Simulation summary

With HSE06 ΔSCF on r²SCAN geometries, we obtain for a vanadium-for-Al substitution in wurtzite AlN (charge +2, atom: Al with 4 N at 1.87 to 1.98 Å, 3.1 Å from the defect) (remark: such values missed their lab check, which had only other elements) a core-level Al 2p binding-energy shift (relative to the perfect crystal) of 1.17 eV.
Calculations on a surface O atom (bonded to 2 H and Zn; donating an H bond to Br, donating an H bond to O; 0.6 Å above the adsorbate-free surface's top heavy atom) beside reacted HBr (split into Br (on Zn) and H (on O)) on hydroxylated wurtzite ZnO(0001), with 5.6 bridging OH per nm² (coverage 0.92 per nm²) with r²SCAN+rVV10 (remark: the slab has an unscreened polarization field; other products may be lower) yield a shortest bond length O-H of 0.97 Å, a longest bond length O-H of 1.01 Å, a bond length O-Zn of 2.07 Å, a hydrogen-bond length from H to its acceptor (donated to O) of 1.61 Å and a hydrogen-bond length from H to its acceptor (donated to Br) of 2.47 Å.
Calculations on monoclinic (P21/c) HfO2 with Y on 6.25% of the cation sites and Nb on 6.25% of the cation sites (clamped to the polar phase's (001) plane at +2% biaxial strain, in its own lowest orientation, one quasi-random Hf28Y2Nb2O64 cell) with r²SCAN+rVV10 yield an effective coordination number of Y of 6.7, a mean bond length of Y of 2.244 Å, an effective coordination number of Hf of 6.7, a mean bond length of Hf of 2.124 Å, an effective coordination number of Nb of 6.3 and a mean bond length of Nb of 2.037 Å.
Calculations on the nearest metal to an H on metal at interstitial H (charge -1) in amorphous InGaZnO4 (cooled at 270 K/ps) with HSE06 ΔSCF on r²SCAN geometries (remark: not checked against measurements; a learned potential made the glass; some sites include a lasting rearrangement of the glass; most sites probably have a lower form) yield a scatter (1σ) of the core-level Ga 2p binding-energy shift (over 12 sites where that is Ga) of 0.23 eV and a scatter (1σ) of the core-level In 3d binding-energy shift (over 6 sites where that is In) of 0.34 eV.
Calculations on the gas-phase dissociative ionization e⁻ + HfF4(NHMe2) → HfF4 + HNMe2⁺ + 2 e⁻ with PBE0-D3(BJ)//ωB97X-D3(BJ) (remark: not checked against measurements) yield a thermochemical threshold energy at 0 K of 9.18 eV.
Calculations on the reaction Zr(C2H5)* + F* + C2H6(g) → Zr(C2H5)2* + HF(g) at a top Zr atom (originally bonded to already come out onto the surface, 6.4 Å from its site, and has 6 F) on fluorinated monoclinic ZrO₂(1̄11) surface at a F coverage of 18.0 nm⁻² (in a rebuilt form of the surface, 1.33 nm² cell) with HSE06-D3(BJ)//r²SCAN+rVV10 (remark: not checked against measurements; includes a rearrangement of the surface; the surface has many rebuilt forms, and lower ones may exist; the surface is metastable, as it has a lower form) yield a reaction energy of the ligand's uptake of 2.36 eV.
Calculations on the gas-phase reaction GeMe4 + NH3 → GeMe3(NH2) + CH4 with ωB97M-V//PBE0-D3(BJ) (remark: not checked against measurements; the barrier from the reactants' complex may be much higher) yield an activation enthalpy at 298 K (one step, from separated reactants) of 228.7 kJ/mol, a Gibbs energy of activation at 298 K and 1 bar (one step, from separated reactants) of 267 kJ/mol, a Gibbs energy of activation at 500 K and 1 bar (one step, from separated reactants) of 295 kJ/mol and a Gibbs energy of activation at 700 K and 1 bar (one step, from separated reactants) of 322 kJ/mol.
With ωB97M-V/SMD//B3LYP-D4, we obtain for the second saddle point along the reaction path for Ga–As bond rupture by H₂SO₄ in water-solvated Ga(OH)₂(H₂O)-AsH₂ (cluster model for GaAs) (3 further explicit waters, etchant at 1 mol/L, its parts already together, a path on which the metal first binds the new group; at this point: Ga-O forms) a Ga-As Wiberg bond order (bond to the leaving group) of 0.68, an intrinsic atomic orbital charge on the central Ga of 1.15 e, an intrinsic atomic orbital charge on the leaving As of 0.41 e and a Ga-O Wiberg bond order (forming bond) of 0.12.
With B3LYP-D4/C-PCM with no outer waters, we obtain for aqueous [As(C2O4)(OH)4]⁻ (octahedral, singlet, ligand bound by 2 carboxyl O; ligand, in any protonation state: oxalate) a highest harmonic wavenumber of 3770 cm-1.
Calculations on one Kr atom in amorphous SiCN:H with a hydrogen content of 21 at.% (simulation cell Si₄₆N₃₂C₂₆H₂₈) (at one cell's bottleneck, in a ring of 11 Si, 5 C and 6 N atoms, centred 1.73 Å from the nearest atom of the undisturbed glass, closest contact Kr to H 2.34 Å, at the transition state) with r²SCAN+rVV10 (remark: the glass is a bond-switching model) yield a harmonic wavenumber of the guest with the glass held still (highest mode) of 170 cm-1 and a harmonic wavenumber of the guest with the glass held still (2nd highest mode) of 60 cm-1.
Calculations on the reaction Ru(EtCp)(dmpd) → C14H19Ru* + H* (by C-H scission; Ru(EtCp)(dmpd) = (2,4-dimethylpentadienyl)(ethylcyclopentadienyl)ruthenium) at a full inhibitor layer of butylphosphonic acid (bound by BuPO3H2 → PC4H10O3* + ½ H2; 5.7 per nm²) on bare Ru(0001) surface (1.57 nm² cell, gas at 10 Pa) with transition-state theory on r²SCAN+rVV10 (remark: not checked against measurements; a surface atom is drawn up, over an unknown barrier; from a constrained structure, not a true saddle; the reference layer relaxed to a lower form; with estimated vibrations) yield a log10 of the prefactor of the reaction from the adsorbed state in s⁻¹ (250 °C) of 14.0 and a log10 of the rate constant of the reaction from the adsorbed state in s⁻¹ (250 °C) of -61.0.
Calculations on the band of the O-H stretch of hydrogen-bonded OH bonded to Si (2 modes per cell) at the reacting site before the step Hf-O-H* + ZrCl4 → Hf-O-ZrCl3* + HCl (earlier: HfCl4 binds at O-H and loses Cl as HCl, then H2O replaces the grafted group's Cl with OH, releasing HCl (three times)) on α-cristobalite SiO₂(101) surface with 4.9 single silanol groups per nm² (1.6 nm² cell) with rev-vdW-DF2 (remark: such values missed their lab check in r2SCAN+rVV10) yield a harmonic wavenumber (intensity-weighted mean) of 3206 cm-1.
Calculations on adsorbed SiF₂CH₃ on Si-terminated NbSi₂(101̄2) with rev-vdW-DF2 yield a shortest bond from adsorbate Si to surface Si of 2.37 Å, a C-H bond length within the adsorbate of 1.10 Å, a C-Si bond length within the adsorbate of 1.85 Å and a longest Si-F bond length within the adsorbate of 1.62 Å.
Calculations on an In atom (neighbours O at 2.04, 2.14, 2.18, 2.19 and 2.20 Å; nearest metal In at 3.23 Å; 2.89 Å from the defect) at interstitial H (charge +1; as a hydroxyl; nearest metals In at 2.5 Å, In at 2.5 Å, In at 2.7 Å, In at 2.8 Å and In at 2.9 Å) in amorphous In₂O₃ (a-In₂O₃) with r²SCAN ΔSCF (remark: not checked against measurements; a learned potential made the glass; without the cell's charged background, about 0.2 eV higher per unit of positive charge) yield a core-level In 3d binding-energy shift (relative to its element's mean in the defect-free film) of 0.56 eV.
Calculations on a complex of a missing O atom and a Nb-for-Hf substitution in m-HfO₂ (on the O site with 3 Hf neighbours at a mean 2.08 Å, net spin 1 μB at charge +2 and 0 μB at charge +1) with HISS (remark: a lower electronic state was found; the host also self-traps holes; such values missed their lab check) yield an emission width at 0 K (hole capture at charge +1) of 0.48 eV.
With PBEsol on r²SCAN+rVV10 geometries, we obtain for a free-standing (001) film of 6 cation layers cut from β (C2/m) Ga2O3 (indexed on a 12.2 × 3.0 × 5.8 Å cell, 2×1 cell, with 4 H2O taken up on each face per 37 Å² cell) (remark: not checked against measurements) an energy relative to the bulk β (C2/m) phase and free H2O at 0 K of -178.1 meV per cation.
Calculations on Si-C cleavage by HF(aq) in Si(CH₂SiH₃)(OH)₂-CH₂SiH₃ (cluster model for SiC or SiCO) (3 further explicit waters, etchant at 1 mol/L, dissociative path) with ωB97M-V/SMD//B3LYP-D4 (remark: this method missed its lab check; no saddle was found, so a constrained structure stands in for it) yield an electronic energy of the third transition state relative to the separated reactants (Si-F forms and 3 H transfers) of 80.6 kJ/mol.
With r2SCAN, we obtain for interstitial Cu at the Σ19 (331)[1-10] symmetric tilt grain boundary in diamond-cubic Si (charge +1, one solute atom per 0.97 nm²) (remark: not checked against measurements; no finite-size charge correction) a segregation energy from an interstitial site in bulk Si (negative if bound) (most stable site) of -0.22 eV.
With PBEsol on HSE06 geometries, we obtain for a complex of an O-for-C substitution and an As-for-Si substitution in 4H-SiC (4H polytype, charge +2, spin 1/2, on the hexagonal site of C and the quasi-cubic site of Si, about Cs symmetry, nucleus: C with 4 Si at 1.87 to 1.89 Å, 4.64 Å from the atom with the most spin) an isotropic ¹³C hyperfine coupling a of 11.9 MHz, an axial ¹³C hyperfine coupling b (A∥ = a + 2b) of 2.69 MHz and a net spin on the atom (in its Voronoi cell) of 0.026 electrons.
Calculations on the reaction SiC(CH3)(NCH3)2* → Me-amd* + Si* on Ir(111) (Me-amd: N,N'-dimethylacetamidinate) with r²SCAN+rVV10//rev-vdW-DF2 (remark: not checked against measurements) yield a reaction energy (each species adsorbed separately) of -2.90 eV.
With PBEsol + Boltzmann transport with a constant mean free path, we obtain for Pd₂PbBi (Cm) (r2SCAN structure, axes c < a < b) (remark: not checked against measurements) a transverse orbital magnetoresistance Δρ/ρ (averaged over three axes, with field times mean free path at 100 T nm) of 2.9 %, a transverse orbital magnetoresistance Δρ/ρ (averaged over three axes, with field times mean free path at 1000 T nm) of 55 %, a longitudinal orbital magnetoresistance Δρ/ρ (averaged over three axes, with field times mean free path at 100 T nm) of 1.4 % and a longitudinal orbital magnetoresistance Δρ/ρ (averaged over three axes, with field times mean free path at 1000 T nm) of 27 %.
Calculations on an isolated pair of neutral B and C atoms (lowest electronic state found, classical scattering by the repulsive part of the potential, C striking B at rest, by laboratory energy) with scalar-relativistic r²SCAN (remark: not checked against measurements) yield a nuclear stopping cross section (at 211 eV) of 110 eV Å², a nuclear stopping cross section (at 633 eV) of 142 eV Å², a nuclear stopping cross section (at 2111 eV) of 164 eV Å² and a nuclear stopping cross section (at 6333 eV) of 148 eV Å².
Calculations on a T-phase (P42/nmc) ZrO₂ (110) film with 6 layers of metal ions and vacuum on both sides (indexed on a 3.6 × 3.6 × 5.2 Å cell, with 2 × (O replaced by NH) on each face per 26 Å² cell) with one-shot HSE06 on r²SCAN+rVV10 orbitals and geometries (remark: not checked against measurements) yield an energy of the crystal that it was cut from relative to the bulk monoclinic (P21/c) phase of 96.6 meV per cation.
With rev-vdW-DF2, we obtain for the reaction RuCl2(CO)3* + Al* → RuCl(CO)3* + AlCl* on Al-terminated RuAl(100) (remark: this method puts whole depositions too far uphill) a reaction energy (each species adsorbed separately) of -0.67 eV.